| compound | case | theory | remark | result |
|---|---|---|---|---|
| amorphous form of Ga$_{2}$O$_{3}$ | Ga atom (bonded to 4 O at 1.84 to 1.90 Å), non-defective cell, melt-quench realization 5 | DFT (r2SCAN) | such values missed their lab check; a learned potential made the glass | nuclear quadrupole coupling constant C_Q of ⁷¹Ga -21.2 MHz; electric field gradient asymmetry parameter 0.24 |
| amorphous In-Ga oxide (In:Ga = 1:5) | Ga atom (bonded to 4 O; 3.27 Å from the defect) at interstitial H (charge -1; as H on metal; nearest metals Ga at 1.6 Å, In at 2.3 Å, Ga at 3.0 Å, In at 3.1 Å and Ga at 3.2 Å) | LAK on r2SCAN geometries | such values missed their lab check; a learned potential made the glass; usually not the lowest form at this charge; the sign means little, as η is near 1 | nuclear quadrupole coupling constant C_Q of ⁷¹Ga 13.3 MHz |